{"compound": "hcp Ru (11-22)[1-100] symmetric tilt grain boundary containing Cu", "system": "Ru-site substitution, d = 1.2 Å from the GB plane, GB area per solute 0.95 nm²", "method": "r2SCAN meta-GGA", "remark": "this method missed its lab check", "segregation energy relative to a substitutional site in bulk Ru (negative = favorable segregation) [eV]": -0.25}
{"compound": "Ge (Fd-3m) with Si on 0.463% of the Ge sites (2.0×10²⁰ cm⁻³)", "system": "periodic array of neutral dopants, at the undoped r2SCAN lattice, no spin-orbit coupling, conduction band edge taken at L", "method": "LAK on r2SCAN geometries", "remark": "not checked against measurements", "host-band free-carrier density normalised to the dopant density": 0.00}